Calculated properties

PBE predicts that Re$_{3}$B in Cmcm (remark: doubtful: it includes the strain energy of another functional's geometry) has a formation energy of -0.20 eV per atom.
PBEsol gives Co$_{3}$NiSi$_{8}$ in Pmmm ([100] axis strained uniaxially by +4.5%) an average DOS within approximately ±0.4 eV of the Fermi level of 0.291 states/eV per atom.